DFT results

Compound, Symmetry, Theory, Remark, Result
CeCrB2O6, "R-3, rhombohedral", r2SCAN+U, -, highest phonon frequency 1357 cm-1; highest longitudinal phonon frequency at gamma 1357 cm-1; mean phonon frequency 524 cm-1; Debye temperature of the mean phonon frequency 1004 K; widest phonon gap 263 cm-1; zero point energy 97.4 meV/atom
rubidium tungstate (Rb2WO4), "C2/m, monoclinic", r2SCAN meta-GGA, -, highest phonon frequency 939 cm-1; mean phonon frequency 291 cm-1; Debye temperature of the mean phonon frequency 559 K; widest phonon gap 465 cm-1; zero point energy 54.2 meV/atom; isochoric specific heat at 298 K 0.338 J/(g K)
dysprosium niobate (DyNbO4), "C2/c, monoclinic", r2SCAN meta-GGA, -, highest phonon frequency 844 cm-1; highest longitudinal phonon frequency at gamma 844 cm-1; mean phonon frequency 363 cm-1; Debye temperature of the mean phonon frequency 697 K; widest phonon gap 38 cm-1; zero point energy 67.6 meV/atom
HfRu2Si, "Fm-3m, cubic", r2SCAN meta-GGA, -, highest phonon frequency 356 cm-1; highest longitudinal phonon frequency at gamma 310 cm-1; mean phonon frequency 204 cm-1; Debye temperature of the mean phonon frequency 391 K; widest phonon gap 0 cm-1; zero point energy 37.9 meV/atom
avogadrite (potassium tetrafluoroborate), -, r2SCAN meta-GGA, -, highest phonon frequency 1180 cm-1; highest longitudinal phonon frequency at gamma 1180 cm-1; mean phonon frequency 400 cm-1; Debye temperature of the mean phonon frequency 767 K; widest phonon gap 245 cm-1; zero point energy 74.3 meV/atom
Na3ScCl6, P21/c, r2SCAN meta-GGA, -, highest phonon frequency 360 cm-1; highest longitudinal phonon frequency at gamma 360 cm-1; mean phonon frequency 153 cm-1; Debye temperature of the mean phonon frequency 294 K; widest phonon gap 32 cm-1; zero point energy 28.5 meV/atom
CuDy2B8O16, "P21/c, monoclinic", r2SCAN meta-GGA, -, highest phonon frequency 1545 cm-1; mean phonon frequency 607 cm-1; Debye temperature of the mean phonon frequency 1165 K; widest phonon gap 80 cm-1; zero point energy 113.0 meV/atom; isochoric specific heat at 298 K 0.520 J/(g K)
Ir2TiMg, "Fm-3m, cubic", r2SCAN meta-GGA, "may be too low, without LO-TO splitting", highest phonon frequency 414 cm-1
Mn2As, P4/nmm, r2SCAN meta-GGA, -, highest phonon frequency 267 cm-1; mean phonon frequency 159 cm-1; Debye temperature of the mean phonon frequency 305 K; widest phonon gap 0 cm-1; zero point energy 29.6 meV/atom; isochoric specific heat at 298 K 0.384 J/(g K)
Ir6Bi4O19, "I23, cubic", r2SCAN meta-GGA, "may be too low, without LO-TO splitting", highest phonon frequency 752 cm-1
Sr3ZnON2, P4/mmm, r2SCAN meta-GGA, -, highest phonon frequency 747 cm-1; highest longitudinal phonon frequency at gamma 744 cm-1; mean phonon frequency 239 cm-1; Debye temperature of the mean phonon frequency 459 K; widest phonon gap 141 cm-1; zero point energy 44.5 meV/atom
Bi2Pt4Ti3Sb2, "I-42m, tetragonal", r2SCAN meta-GGA, -, highest phonon frequency 267 cm-1; highest longitudinal phonon frequency at gamma 264 cm-1; mean phonon frequency 153 cm-1; Debye temperature of the mean phonon frequency 293 K; widest phonon gap 25 cm-1; zero point energy 28.4 meV/atom
ScAgSrS3, "P21/m, monoclinic", r2SCAN meta-GGA, -, highest phonon frequency 346 cm-1; highest longitudinal phonon frequency at gamma 346 cm-1; mean phonon frequency 177 cm-1; Debye temperature of the mean phonon frequency 339 K; widest phonon gap 0 cm-1; zero point energy 32.9 meV/atom
CuSbF6, Fm-3m, r2SCAN meta-GGA, "has imaginary modes; may be too low, without LO-TO splitting", highest phonon frequency 570 cm-1
IrTe6I3, "R-3c, rhombohedral", r2SCAN+rVV10, -, highest phonon frequency 179 cm-1; highest longitudinal phonon frequency at gamma 179 cm-1; mean phonon frequency 104 cm-1; Debye temperature of the mean phonon frequency 200 K; widest phonon gap 0 cm-1; zero point energy 19.4 meV/atom
BiBaLi, "P63/mmc, hexagonal", r2SCAN+rVV10, -, highest phonon frequency 334 cm-1; highest longitudinal phonon frequency at gamma 333 cm-1; mean phonon frequency 140 cm-1; Debye temperature of the mean phonon frequency 268 K; widest phonon gap 97 cm-1; zero point energy 26.0 meV/atom
Nb2CrSr3O9, "P-3m1, trigonal", r2SCAN+U, "has imaginary modes; may be too low, without LO-TO splitting", highest phonon frequency 811 cm-1
manganese metasilicate clinopyroxene, -, r2SCAN+U, -, highest phonon frequency 1103 cm-1; mean phonon frequency 452 cm-1; Debye temperature of the mean phonon frequency 867 K; widest phonon gap 126 cm-1; zero point energy 84.1 meV/atom; isochoric specific heat at 298 K 0.649 J/(g K)
beta-iron monoboride, "Pnma, orthorhombic", r2SCAN meta-GGA, -, highest phonon frequency 820 cm-1; mean phonon frequency 415 cm-1; Debye temperature of the mean phonon frequency 796 K; widest phonon gap 115 cm-1; zero point energy 77.1 meV/atom; isochoric specific heat at 298 K 0.534 J/(g K)
As8Se9, "R-3m, rhombohedral", r2SCAN+rVV10, "has imaginary modes; may be too low, without LO-TO splitting", highest phonon frequency 283 cm-1
Mn2MgTe4, "Fd-3m, cubic", r2SCAN+rVV10, -, highest phonon frequency 252 cm-1; mean phonon frequency 129 cm-1; Debye temperature of the mean phonon frequency 248 K; widest phonon gap 35 cm-1; zero point energy 24.0 meV/atom; isochoric specific heat at 298 K 0.260 J/(g K)
RuFeY2O7, "Imma, orthorhombic", r2SCAN+U, "may be too low, without LO-TO splitting", highest phonon frequency 763 cm-1
rubidium trisulfide (Rb2S3), "Cmc21, orthorhombic", r2SCAN+rVV10, -, highest phonon frequency 466 cm-1; highest longitudinal phonon frequency at gamma 466 cm-1; mean phonon frequency 155 cm-1; Debye temperature of the mean phonon frequency 298 K; widest phonon gap 198 cm-1; zero point energy 28.9 meV/atom
La2HfO5, C2/c, r2SCAN meta-GGA, -, highest phonon frequency 728 cm-1; mean phonon frequency 292 cm-1; Debye temperature of the mean phonon frequency 559 K; widest phonon gap 28 cm-1; zero point energy 54.2 meV/atom; isochoric specific heat at 298 K 0.307 J/(g K)